clean (110) surface of NiAl, C atom (in a molecule with no bond to the surface; bonded to 3 C and Pt) of intact adsorbed Pt(MeCp)Me3, areal coverage of 1.08 per square nanometer / r²SCAN+rVV10 / C-C bond length (min) 1.42 Å / largest bonded C–C distance 1.49 Å / bond distance R(C–Pt) 2.36 Å / z − z(top heavy atom of the adsorbate-free surface) 3.4 Å
clean NiSi(010) surface (indexed in Pnma with b as the shortest axis), C atom (in C6H7; bonded to 3 C, and to Ni of the surface) of reacted Pt(MeCp)Me3 (split into C2H6Pt (on Ni and Si), C6H7 (on Ni and Si) and CH3 (on Si)), areal coverage of 0.89 per square nanometer / r²SCAN+rVV10 (remark: the thin slab distorts; the surface is metastable, as it has a lower form; other products may be lower) / C-C bond length (min) 1.39 Å / largest bonded C–C distance 1.49 Å / length of the C-Ni bond to the substrate 2.33 Å / z − z(top heavy atom of the adsorbate-free surface) 2.4 Å
pristine ruthenium (0001) substrate, C atom (in C14H18Ru; bonded to 3 C) of reacted Ru(EtCp)2 (rearranged), areal coverage of 0.99 per square nanometer / r²SCAN+rVV10 (remark: other products may be lower) / C-C bond length (min) 1.43 Å / largest bonded C–C distance 1.50 Å / z − z(top heavy atom of the adsorbate-free surface) 2.4 Å